DFT results

| crystal | symmetry | case | functional | remark | result |
|---|---|---|---|---|---|
| L10 MgIn | - | (110) plane strained biaxially by -2% | revTPSS | doubtful | strain energy 6.891 meV per atom |
| PbZrO₃ | #99 | - | rVV10 | - | theoretical bandgap 2.11 eV |
| W₂Mo₂S₅Se₃ | #8 | - | GW (G0W0 from PBE) | - | theoretical bandgap 1.17 eV |
| Mn₃PtCo₂Sb₃ | #156 | - | DFT (r2SCAN) | - | magnetic moment 1.16 Bohr magnetons per atom |